Computed values

DFT (r2SCAN) run on BaO6Rh2Sr (space group P3m1), ε_biax = +2.4% in the (0001) plane finished: strain normal to the (0001) plane = -0.312 %
r2SCAN+D3(BJ) run on GaSeTeTl (space group P-6m2), ε_biax = -4.5% in the (0001) plane finished: strain normal to the (0001) plane = 6.831 %
DFT (PBEsol) run on CrMoO6V2 (space group R3), ε_biax = -1.6% in the (0001) plane finished: strain normal to the (0001) plane = 1.504 %
DFT (r2SCAN) run on tungsten mononitride (space group P63mc), ε_biax = -0.8% in the (0001) plane finished: strain normal to the (0001) plane = 0.589 %
DFT (r2SCAN) run on Pd8Ga6SnGe (space group R3), +0.5% biaxial strain in the (0001) plane finished: strain normal to the (0001) plane = -0.460 %
DFT (r2SCAN) run on Cu2NiSn4 (space group R-3m), ε_biax = -1.5% in the (0001) plane finished: strain normal to the (0001) plane = 1.444 %
DFT (PBEsol) run on FeCo4Ga3 (space group R-3m), -2% biaxial strain in the (0001) plane finished: strain normal to the (0001) plane = 1.555 %
DFT (PBEsol) run on Cr2N5TiW2 (space group P3m1), ε_biax = +1% in the (0001) plane finished: strain normal to the (0001) plane = -0.345 %
HSE06+D3 run on Br2La2Sn (space group R-3m), ε_biax = +1% in the (0001) plane finished: strain normal to the (0001) plane = -0.928 %
DFT (r2SCAN) run on CoMn5Ni (space group R3m), ε_biax = +2% in the (0001) plane finished: strain normal to the (0001) plane = -1.143 %
hybrid DFT (HSE06) run on Al6As7B (space group R3m), ε_biax = +0.75% in the (0001) plane finished: strain normal to the (0001) plane = -0.352 %
DFT (r2SCAN) run on Al3As6In4N (space group R3m), ε_biax = +4.5% in the (0001) plane finished: strain normal to the (0001) plane = -2.337 %